Formula  Symmetry  System  Method  Remark  Result
PtIn2  Fm-3m  (100) surface, ending in half a plane of In over Pt  r2SCAN  -  surface energy σ 1.29 J/m2
Ti₂Pd₂AlSb  #122  small electron polaron  r2SCAN  no self-trapped carrier was found  self-trapping energy E_ST 0.00 eV